Computed values

Calculations on Ga2Sn (space group P63/mmc) with DFT-r2SCAN yield a volume-normalised absorption cross-section of a small spherical particle in water over 400–700 nm of 1.9 μm²/μm³ and a volume-normalised absorption cross-section of a small spherical particle in water over 700–1350 nm of 0.58 μm²/μm³.